Calculated properties

When the third intermediate in the aqueous oxidation of the Ga-N bond of GaCl2(H2O)-NH2 (a cluster model of GaN) by Br2 (3 further explicit waters, etchant at 1 mol/L, multistep oxidation; at this point: with the bond whole and a new group other than water on the metal after the oxidant has split) is calculated with ωB97M-V/SMD//B3LYP-D4, the Ga–N(leaving group) Wiberg bond index is 0.48, the intrinsic atomic orbital partial charge on the central gallium atom is 0.80 e, the intrinsic atomic orbital (IAO) charge of the departing nitrogen is -0.70 e and the new-bond Ga–Br Wiberg index is 0.91.

We ran ωB97M-V/SMD//B3LYP-D4 on the reaction intermediate for cleavage of the Ga–N bond in Ga(NH2)2(NH3)-NHGa(NH2)2(NH3) (GaN cluster model) by HF in aqueous solution (3 further explicit waters, etchant at 1 mol/L, a path on which the metal first binds the new group; at this point: with the bond whole and a new group other than water on the metal) and found that its Ga–N(leaving group) Wiberg bond index is 0.47, its intrinsic atomic orbital partial charge on the central gallium atom is 1.21 e and its intrinsic atomic orbital (IAO) charge of the departing nitrogen is -0.92 e.

We ran ωB97M-V/SMD//B3LYP-D4 on the GaN model cluster GaF2(H2O)-NHGa(OH)2(H2O) at the first transition state of its gallium–nitrogen bond cleavage by HCl in aqueous medium (3 further explicit waters, etchant at 1 mol/L, its parts already together, a path on which the metal first binds the new group; at this point: Ga-Cl forms) and found that its Ga–N(leaving group) Wiberg bond index is 0.53, its intrinsic atomic orbital partial charge on the central gallium atom is 1.34 e, its intrinsic atomic orbital (IAO) charge of the departing nitrogen is -0.95 e and its bond order (Wiberg) of the nascent Ga–Cl bond is 0.27.